DFT results

* stepped Rh(100) surface with a single Ag adatom at a close-packed step: RPBE (remark: the same calculation in r2SCAN+rVV10 missed its lab check on barriers) terrace migration energy for hopping, upper terrace 0.365 eV, barrier to adatom hopping along the ascending step edge, on the lower terrace side 0.232 eV, downhill hopping barrier across the step, from the upper edge 0.544 eV, Ehrlich–Schwöbel barrier via hopping (saddle-point energy at the step minus that on the terrace) 0.195 eV
* a single Nb adatom at a close-packed step of Nb(110): DFT-PBEsol (remark: the same calculation in r2SCAN+rVV10 missed its lab check on barriers) terrace migration energy for hopping, upper terrace 0.252 eV, barrier to adatom hopping along the ascending step edge, on the lower terrace side 0.373 eV, downhill hopping barrier across the step, from the upper edge 1.596 eV, Ehrlich–Schwöbel barrier via hopping (saddle-point energy at the step minus that on the terrace) 1.099 eV, downhill exchange barrier at the step, from the upper edge 0.266 eV, ES barrier for descent by exchange, E_saddle(step) − E_saddle(terrace) -0.231 eV
* single Pt adatom at an A step (with a square microfacet) of Cu(111): r2SCAN+rVV10 (remark: this method missed its lab check on barriers; the adatom is metastable, as it's lower once it enters or rearranges the surface) terrace migration energy for hopping, upper terrace 0.076 eV, barrier to adatom hopping along the ascending step edge, on the lower terrace side 0.522 eV, downhill hopping barrier across the step, from the upper edge 1.104 eV, Ehrlich–Schwöbel barrier via hopping (saddle-point energy at the step minus that on the terrace) 0.895 eV, downhill exchange barrier at the step, from the upper edge 0.105 eV, ES barrier for descent by exchange, E_saddle(step) − E_saddle(terrace) -0.104 eV
* stepped Ta(110) surface with a single Mg adatom at a close-packed step: DFT-PBEsol (remark: the same calculation in r2SCAN+rVV10 missed its lab check on barriers) terrace migration energy for hopping, upper terrace 0.125 eV, barrier to adatom hopping along the ascending step edge, on the lower terrace side 0.146 eV, downhill hopping barrier across the step, from the upper edge 0.513 eV, Ehrlich–Schwöbel barrier via hopping (saddle-point energy at the step minus that on the terrace) 0.503 eV
* a single V adatom at a close-packed step of V(110): DFT-PBEsol (remark: the same calculation in r2SCAN+rVV10 missed its lab check on barriers; functionals disagree on its spin) terrace migration energy for hopping, upper terrace 0.108 eV, barrier to adatom hopping along the ascending step edge, on the lower terrace side 0.191 eV, downhill hopping barrier across the step, from the upper edge 1.233 eV, Ehrlich–Schwöbel barrier via hopping (saddle-point energy at the step minus that on the terrace) 1.078 eV, downhill exchange barrier at the step, from the upper edge 0.224 eV, ES barrier for descent by exchange, E_saddle(step) − E_saddle(terrace) 0.070 eV
* single Mg adatom at an A step (with a square microfacet) of Ni(111): RPBE (remark: the same calculation in r2SCAN+rVV10 missed its lab check on barriers) terrace migration energy for hopping, upper terrace 0.031 eV, barrier to adatom hopping along the ascending step edge, on the lower terrace side 0.158 eV, downhill hopping barrier across the step, from the upper edge 0.484 eV, Ehrlich–Schwöbel barrier via hopping (saddle-point energy at the step minus that on the terrace) 0.453 eV, downhill exchange barrier at the step, from the upper edge 0.744 eV, ES barrier for descent by exchange, E_saddle(step) − E_saddle(terrace) 0.714 eV
* single Ag adatom at an A step (with a square microfacet) of Al(111): DFT-PBEsol (remark: the same calculation in r2SCAN+rVV10 missed its lab check on barriers) terrace migration energy for hopping, upper terrace 0.076 eV, barrier to adatom hopping along the ascending step edge, on the lower terrace side 0.372 eV, downhill hopping barrier across the step, from the upper edge 0.200 eV, Ehrlich–Schwöbel barrier via hopping (saddle-point energy at the step minus that on the terrace) 0.066 eV, downhill exchange barrier at the step, from the upper edge 0.015 eV, ES barrier for descent by exchange, E_saddle(step) − E_saddle(terrace) -0.119 eV
* single Hf adatom at an A step (with a square microfacet) of Os(0001): r2SCAN+rVV10 (remark: this method missed its lab check on barriers) terrace migration energy for hopping, upper terrace 0.416 eV, barrier to adatom hopping along the ascending step edge, on the lower terrace side 0.816 eV, Ehrlich–Schwöbel barrier via hopping (saddle-point energy at the step minus that on the terrace) 0.742 eV, ES barrier for descent by exchange, E_saddle(step) − E_saddle(terrace) 0.893 eV
* stepped W(110) surface with a single Ti adatom at a close-packed step: RPBE (remark: the same calculation in r2SCAN+rVV10 missed its lab check on barriers) terrace migration energy for hopping, upper terrace 0.491 eV, barrier to adatom hopping along the ascending step edge, on the lower terrace side 0.558 eV, downhill hopping barrier across the step, from the upper edge 1.436 eV, Ehrlich–Schwöbel barrier via hopping (saddle-point energy at the step minus that on the terrace) 1.315 eV, downhill exchange barrier at the step, from the upper edge 1.583 eV, ES barrier for descent by exchange, E_saddle(step) − E_saddle(terrace) 1.462 eV